Q: What does r2SCAN+rVV10 give for AsGeSe (Pnna) (at 300 K)?
A: The frequency below which heat is carried (50%) is 37 cm-1 and the frequency below which heat is carried (90%) is 105 cm-1.

Q: What does r2SCAN+rVV10 give for 3R-MoSeS (R3m)?
A: The highest phonon frequency is 443 cm-1, the mean phonon frequency is 249 cm-1, the Debye temperature of the mean phonon frequency is 477 K, the widest phonon gap is 43 cm-1, the zero point energy is 46.3 meV/atom and the isochoric specific heat at 298 K is 0.317 J/(g K).

Q: What does r2SCAN+rVV10 give for BiBrSe (Pnma) (at 300 K)?
A: The cubic forces at classical thermal displacements percent of harmonic is 18, the four phonon percent of heat carrying phonons scattering is 14 and the tunnelling percent of conductivity is 9.

Task: estimate the DFT (r2SCAN) result for wurtzite BeO (P63mc) (at 600 K).
Answer: lattice thermal conductivity 140 W/(m K), isotopically pure lattice thermal conductivity 140 W/(m K), lattice thermal conductivity in 100 nm grains 97 W/(m K), lattice thermal diffusivity 29 mm²/s, isochoric heat capacity 4.97 MJ/(m³ K) and heat capacity weighted anharmonic linewidth percent of frequency 0.73

Task: estimate the DFT (r2SCAN) result for As6Ba2Cu7O24 (P-1).
Answer: rms displacement at 298 K (As, a) 0.074 Å, rms displacement at 298 K (As, b) 0.078 Å, rms displacement at 298 K (As, c) 0.071 Å, rms displacement at 298 K (O, a) 0.098 Å, rms displacement at 298 K (O, b) 0.107 Å and rms displacement at 298 K (O, c) 0.094 Å

Q: What does DFT (r2SCAN) give for Cu2LiP2Tb (P-3m1)?
A: The phonon-limited resistivity at 300 K is 37.0 μΩ cm.

Q: What does DFT (r2SCAN) give for BO8P2RbZn (P-1) (at 300 K)?
A: The frequency below which heat is carried in 100 nm grains (50%) is 51 cm-1 and the frequency below which heat is carried in 100 nm grains (90%) is 511 cm-1.

Task: estimate the DFT (r2SCAN) result for BiNO5Sr (Cm).
Answer: strongest Raman line 57 cm-1, strongest Raman line percent of area 17, strongest Raman line efficiency 250 ×10⁻⁹ per cm per sr, total Raman efficiency 1500 ×10⁻⁹ per cm per sr and mean electronic permittivity 3.43